{"compound": "MoTa7", "space_group": "P4/mmm, #123", "method": "SevenNet-0 (machine-learned potential)", "lowest optical phonon frequency at Γ (imaginary shown as negative) [cm⁻¹]": 61.25}
{"compound": "NbW6Mo", "space_group": "P4/mmm", "method": "SevenNet-l3i5 (machine-learned potential)", "lowest optical phonon frequency at Γ (imaginary shown as negative) [cm⁻¹]": 99.21}
{"compound": "Au4SnSb", "space_group": "P4mm", "method": "SevenNet-l3i5 (machine-learned potential)", "remark": "doubtful: it relaxed to a cell whose proportions differ from the given one's by over 8%", "lowest optical phonon frequency at Γ (imaginary shown as negative) [cm⁻¹]": 34.04}
{"compound": "Ga2HfZn", "space_group": "P4/mmm, #123", "method": "DFT (PBEsol)", "lowest optical phonon frequency at Γ (imaginary shown as negative) [cm⁻¹]": 116.1}
{"compound": "AlCu4Ni2", "space_group": "R3m, #160", "method": "PET-OMat-S (machine-learned potential)", "lowest optical phonon frequency at Γ (imaginary shown as negative) [cm⁻¹]": 55.88}
{"compound": "CoMgPb", "space_group": "P4/nmm, #129", "method": "hybrid DFT (HSE06)", "lowest optical phonon frequency at Γ (imaginary shown as negative) [cm⁻¹]": 74.54}
{"compound": "NbY5Zn6", "space_group": "Immm, #71", "method": "PET-MAD-S 1.6 (machine-learned potential)", "lowest optical phonon frequency at Γ (imaginary shown as negative) [cm⁻¹]": 27.11}
{"compound": "BaSrHf2O6", "space_group": "R3m", "method": "DFT (PBEsol)", "lowest optical phonon frequency at Γ (imaginary shown as negative) [cm⁻¹]": -136.2, "relative permittivity εr (electronic contribution, averaged over directions)": 4.614, "isotropically averaged refractive index n(λ → ∞)": 2.148, "refractive index difference ne − no": -0.001}
{"compound": "Pd8Ta", "space_group": "I4/mmm, #139", "method": "EAM (force field)", "lowest optical phonon frequency at Γ (imaginary shown as negative) [cm⁻¹]": 99.00}
{"compound": "BaMn2F6", "space_group": "P-31m", "method": "MACE-MPA-0 (machine-learned potential)", "lowest optical phonon frequency at Γ (imaginary shown as negative) [cm⁻¹]": 63.54}
{"compound": "Pd6TaZn", "space_group": "P4/mmm, #123", "method": "hybrid DFT (HSE06)", "lowest optical phonon frequency at Γ (imaginary shown as negative) [cm⁻¹]": 99.82}
{"compound": "CCoGaMo", "space_group": "P63mc, #186", "method": "hybrid DFT (HSE06)", "lowest optical phonon frequency at Γ (imaginary shown as negative) [cm⁻¹]": 79.28}
{"compound": "Al5C4Zr", "space_group": "P3m1, #156", "method": "PET-OMAD-S (machine-learned potential)", "lowest optical phonon frequency at Γ (imaginary shown as negative) [cm⁻¹]": -47.21}
{"compound": "BrCN", "space_group": "P4/nmm, #129", "method": "rVV10", "lowest optical phonon frequency at Γ (imaginary shown as negative) [cm⁻¹]": 60.01}
{"compound": "K2ZrF6", "space_group": "P-62m", "method": "DFT (PBEsol)", "lowest optical phonon frequency at Γ (imaginary shown as negative) [cm⁻¹]": 76.31}
{"compound": "Fe3Ni2PdPt2", "space_group": "Pmmm, #47", "method": "EAM (force field)", "lowest optical phonon frequency at Γ (imaginary shown as negative) [cm⁻¹]": 90.82}